Simulation summary

| Compound | Symmetry | Theory | Poisson's ratio (Hill average) | Longitudinal speed of sound in a polycrystal [km/s] | Transverse speed of sound in a polycrystal [km/s] | Elastic Debye temperature [K] |
|---|---|---|---|---|---|---|
| ZrAuZnSn | Pmmm | DFT (PBEsol) | 0.307 | 4.267 | 2.252 | 283.4 |
| Mo2PtCu | Pmm2 | DFT (PBEsol) | 0.355 | 5.367 | 2.545 | 352.0 |
| Ti3Cu | Pm-3n | N12 | 0.328 | 5.674 | 2.873 | 387.8 |
| HfAgCu4 | F-43m | DFT (PBEsol) | 0.300 | 4.875 | 2.604 | 363.9 |